DFT results

Calculations on tetragonal InBN2 (P-4m2, tetragonal) with DD-RSH-CAM yield a theoretical Eg^dir of 1.984 eV. Calculations on tetragonal LISe (I-42d, tetragonal) (on the lattice of LiGaSe2) with evGW0@r²SCAN yield a theoretical Eg^dir of 3.309 eV. When unstrained LiInSe2 (orthorhombic, Pna21) is measured, the band gap is 2.86 eV (direct). With HSE06, we obtain for rhombohedral magnesium silver bromide (MgAgBr3) (R-3, rhombohedral) (on the lattice of MgAgCl3) a theoretical Eg^dir of 4.093 eV. Calculations on strontium pyroantimonate weberite with RS-DDH yield a theoretical Eg^dir of 4.615 eV.